We ran r2SCAN+rVV10//rev-vdW-DF2 on the reaction AlI* → Al* + I* on Cu(111) (remark: the same calculation in rev-vdW-DF2 missed its lab check; an earlier saddle may be higher) and found that its barrier height from the adsorbed reactant to the transition state is 0.26 eV and its transition-state energy referenced to the vapour-phase reactant is -2.46 eV. When the reaction Ti(N(CH3)2)2(NH)* → Ti(N(CH3)2)2N* + H* on N/Ti-terminated TiN(100) is calculated with optB88-vdW//rev-vdW-DF2 (remark: the same calculation in rev-vdW-DF2 missed its lab check), the barrier height from the adsorbed reactant to the transition state is 1.21 eV.